{"compound": "Sc2TaNbO8", "space_group": "Immm", "method": "AM05", "remark": "doubtful: the cell and its end members may not have kept one structure", "formation energy referenced to the Cmmm phases of ScTaO4 and ScNbO4 [meV/atom]": -0.068}